Simulation summary

Task: estimate the transition-state theory on HSE06-D3(BJ)//r²SCAN+rVV10 result for the reaction O-H* + MoCl5 → O-MoCl4* + HCl at a full inhibitor layer of benzoic acid (bound by PhCOOH + OH* → C7H5O2* + H2O; 4.5 per nm²), less one molecule per cell, on amorphous Al2O3 with 7.2 OH per nm² (1.11 nm² cell, gas at 10 Pa) (remark: not checked against measurements; an unconfirmed saddle; one patch of a glass that a learned potential made; other bonds change too; the slab has a lower form; with estimated vibrations).
Answer: k$_{B}$ T² d ln k/dT for the reaction from the adsorbed state at 400 °C 0.67 eV, log10(k/s⁻¹) from the adsorbed state at 400 °C 6.3, log10 of the back-reaction rate constant in s⁻¹ at 400 °C 5.6 and log10 of the probability of reaction per gas-surface collision at 400 °C -4.7

Task: estimate the transition-state theory on optB88-vdW//r²SCAN+rVV10 result for the reaction Ru(tmm)(CO)3 → Ru(tmm)(CO)2* + CO* (Ru(tmm)(CO)3 = tricarbonyl(trimethylenemethane)ruthenium) at a full inhibitor layer of 1,2-ethanedithiol (bound by ethanedithiol → C2H5S2* + ½ H2; 3.2 per nm²), less one molecule per cell, on clean (0001) surface of ruthenium (1.57 nm² slab cell, gas phase at 10 Pa) (remark: not checked against measurements; an unconfirmed saddle; other bonds change too; with estimated vibrations).
Answer: k$_{B}$ T² d ln k/dT for the reaction from the adsorbed state at 250 °C 1.28 eV, log10(k/s⁻¹) from the adsorbed state at 250 °C 0.8, log10 of the back-reaction rate constant in s⁻¹ at 250 °C 4.6 and base-10 logarithm of the per-site forward rate in s⁻¹ at 250 °C, assuming no reverse reaction 0.8

Q: What does transition-state theory on optB88-vdW//r²SCAN+rVV10 give for the reaction [CH3O]* + Mo(cht)(CO)3 → [CH3O]Mo(cht)(CO)2* + CO (Mo(cht)(CO)3 = tricarbonyl(cycloheptatriene)molybdenum) at a full inhibitor layer of trimethoxy(propyl)silane (bound by Si(nPr)(OMe)3 → SiC5H13O2* + CH3O*; 1.7 per nm²), less one molecule per cell, on TiN(100) (clean surface) (1.78 nm² slab cell, gas phase at 10 Pa) (remark: not checked against measurements; a spectator ligand has slipped on or left its metal; an unconfirmed saddle; with estimated vibrations)?
A: The k$_{B}$ T² d ln k/dT for the reaction from the adsorbed state at 250 °C is 1.22 eV, the log10(k/s⁻¹) from the adsorbed state at 250 °C is 1.4, the log10 of the back-reaction rate constant in s⁻¹ at 250 °C is 10.8 and the log10 of the probability of reaction per gas-surface collision at 250 °C is -5.4.

Task: estimate the transition-state theory on optB88-vdW//r²SCAN+rVV10 result for the reaction O-H* + InCp → O-In* + CpH (InCp = (cyclopentadienyl)indium) at a full inhibitor layer of (dimethylamino)trimethylsilane (bound by SiMe3(NMe2) + H* → SiC3H9* + C2H7N; 2.5 per nm²), less one molecule per cell, on amorphous HfO$_{2}$ surface with an OH density of 6.7 nm⁻² (1.19 nm² slab cell, gas phase at 10 Pa) (remark: not checked against measurements; one patch of a glass that a learned potential made; with estimated vibrations).
Answer: k$_{B}$ T² d ln k/dT for the reaction from the adsorbed state at 250 °C 0.60 eV, log10(k/s⁻¹) from the adsorbed state at 250 °C 6.8, log10 of the back-reaction rate constant in s⁻¹ at 250 °C 7.5, E$_{A}$ (Arrhenius) for volatile product desorption at 250 °C 0.45 eV, lg(k$_{des}$/s⁻¹) for gaseous product desorption, T = 250 °C 11.6 and log10 of the probability of reaction per gas-surface collision at 250 °C -2.0

Q: What does transition-state theory on rev-vdW-DF2//r²SCAN+rVV10 give for the reaction [C2H3O2]* + Ru(EtCp)(dmpd) → dmpd* + [C2H3O2]Ru(EtCp)* (Ru(EtCp)(dmpd) = (2,4-dimethylpentadienyl)(ethylcyclopentadienyl)ruthenium) at a full inhibitor layer of acetic acid (bound by AcOH → C2H3O2* + ½ H2; 6.7 per nm²) on bare Cu(111) (1.48 nm² cell, gas at 10 Pa) (remark: not checked against measurements; a surface atom is drawn up, over an unknown barrier; from a constrained structure, not a true saddle; with estimated vibrations)?
A: The k$_{B}$ T² d ln k/dT for the reaction from the adsorbed state at 250 °C is 4.25 eV, the log10(k/s⁻¹) from the adsorbed state at 250 °C is -26.9 and the log10 of the probability of reaction per gas-surface collision at 250 °C is -43.2.

Task: estimate the transition-state theory on rev-vdW-DF2//r²SCAN+rVV10 result for the reaction OMe* + HfCl4 → Cl* + HfCl3(OMe) on (101) surface of α-cristobalite SiO$_{2}$ at a coverage of 4.9 OCH$_{3}$ nm⁻² (1.63 nm² slab cell, gas phase at 10 Pa) (remark: this method missed its lab check on sticking probabilities).
Answer: k$_{B}$ T² d ln k/dT for the reaction from the adsorbed state at 250 °C 1.30 eV, log10(k/s⁻¹) from the adsorbed state at 250 °C -1.2, log10 of the back-reaction rate constant in s⁻¹ at 250 °C 8.5 and log10 of the probability of reaction per gas-surface collision at 250 °C -12.1

Q: What does transition-state theory on optB88-vdW//r²SCAN+rVV10 give for the reaction Hf(NMe2)4 → C8H23HfN4* + H* (by C-H scission; Hf(NMe2)4 = tetrakis(dimethylamido)hafnium) at a full inhibitor layer of aniline (bound by aniline → aniline*; 1.3 per nm²), less one molecule per cell, on bare Ir(111) (1.59 nm² cell, gas at 10 Pa) (remark: not checked against measurements; with estimated vibrations)?
A: The k$_{B}$ T² d ln k/dT for the reaction from the adsorbed state at 250 °C is 0.63 eV, the log10(k/s⁻¹) from the adsorbed state at 250 °C is 7.0, the log10 of the back-reaction rate constant in s⁻¹ at 250 °C is 4.8 and the log10 of the probability of reaction per gas-surface collision at 250 °C is 0.0.

Task: estimate the transition-state theory on r²SCAN+rVV10 result for the reaction Cl* + HfCp(NMe2)3 → NMe2* + Hf(C5H5)Cl(NMe2)2 (HfCp(NMe2)3 = (cyclopentadienyl)tris(dimethylamido)hafnium) on β-Si$_{3}$N$_{4}$(0001) surface with 6.0 Cl atoms and 6.0 NH groups per nm² (1.50 nm² slab cell, gas phase at 10 Pa) (remark: this method missed its lab check on sticking probabilities).
Answer: k$_{B}$ T² d ln k/dT for the reaction from the adsorbed state at 250 °C 2.75 eV, lg(A/s⁻¹) for the forward reaction of the adsorbed reactant, T = 250 °C 8.5, log10(k/s⁻¹) from the adsorbed state at 250 °C -18.0, log10 of the back-reaction rate constant in s⁻¹ at 250 °C -23.4 and log10 of the probability of reaction per gas-surface collision at 250 °C -31.8

Q: What does transition-state theory on optB88-vdW//r²SCAN+rVV10 give for the reaction MoO2(acac)2 → MoO(acac)2* + O* (MoO2(acac)2 = bis(acetylacetonato)dioxomolybdenum) at a full inhibitor layer of acetylacetone (enol) (bound by Hacac → C5H7O2* + ½ H2; 2.7 per nm²) on clean (110) surface of tungsten (1.48 nm² slab cell, gas phase at 10 Pa) (remark: not checked against measurements; from a constrained structure, not a true saddle; other bonds change too; the inhibitors move aside, over an unknown barrier; the top may be a constrained point on the way into the layer; with estimated vibrations)?
A: The k$_{B}$ T² d ln k/dT for the reaction from the adsorbed state at 250 °C is 1.01 eV, the log10(k/s⁻¹) from the adsorbed state at 250 °C is 2.4, the log10 of the back-reaction rate constant in s⁻¹ at 250 °C is 3.1 and the base-10 logarithm of the per-site forward rate in s⁻¹ at 250 °C, assuming no reverse reaction is -2.9.

Q: What does transition-state theory on r²SCAN+rVV10 give for the reaction O-H* + HfCl4 → O-HfCl3* + HCl at a full inhibitor layer of bis(dimethylamino)dimethylsilane (bound by SiMe2(NMe2)2 + H* → SiC4H12N* + C2H7N; 1.4 per nm²), less one molecule per cell, on Cu$_{2}$O(100) surface bearing 5.6 bridging OH groups per nm², representing the native oxide of copper (1.43 nm² slab cell, gas phase at 10 Pa) (remark: not checked against measurements; from a constrained structure, not a true saddle; the true top may be higher; with estimated vibrations)?
A: The k$_{B}$ T² d ln k/dT for the reaction from the adsorbed state at 250 °C is 0.65 eV and the log10(k/s⁻¹) from the adsorbed state at 250 °C is 6.8.

Task: estimate the transition-state theory on r²SCAN+rVV10 result for the reaction Ge-H* + Ru(EtCp)2 → Ge-Ru(EtCp)* + EtCpH (Ru(EtCp)2 = bis(ethylcyclopentadienyl)ruthenium) at a full inhibitor layer of (dimethylamino)trimethylsilane (bound by SiMe3(NMe2) + H* → SiC3H9* + C2H7N; 3.3 per nm²) on Si$_{0.5}$Ge$_{0.5}$(100) with Si-OH and Ge-H on every dimer, zigzagging between the two sides of the row (1.22 nm² slab cell, gas phase at 10 Pa) (remark: not checked against measurements; a structure isn't fully relaxed; from a constrained structure, not a true saddle; one random arrangement of the alloy; with estimated vibrations).
Answer: k$_{B}$ T² d ln k/dT for the reaction from the adsorbed state at 250 °C 6.65 eV, lg(A/s⁻¹) for the forward reaction of the adsorbed reactant, T = 250 °C 13.5, log10(k/s⁻¹) from the adsorbed state at 250 °C -50.6 and log10 of the probability of reaction per gas-surface collision at 250 °C -64.4

Q: What does transition-state theory on rev-vdW-DF2//r²SCAN+rVV10 give for the reaction Mo(cht)(CO)3 → Mo(cht)(CO)2* + CO* (Mo(cht)(CO)3 = tricarbonyl(cycloheptatriene)molybdenum) at a full inhibitor layer of acetic acid (bound by AcOH → C2H3O* + O* + ½ H2; 3.9 per nm²), less one molecule per cell, on clean (110) surface of molybdenum (1.54 nm² slab cell, gas phase at 10 Pa) (remark: not checked against measurements; a higher saddle may lie on the way; with estimated vibrations)?
A: The k$_{B}$ T² d ln k/dT for the reaction from the adsorbed state at 250 °C is 0.34 eV, the log10(k/s⁻¹) from the adsorbed state at 250 °C is 9.8, the log10 of the back-reaction rate constant in s⁻¹ at 250 °C is 9.2 and the base-10 logarithm of the per-site forward rate in s⁻¹ at 250 °C, assuming no reverse reaction is 4.1.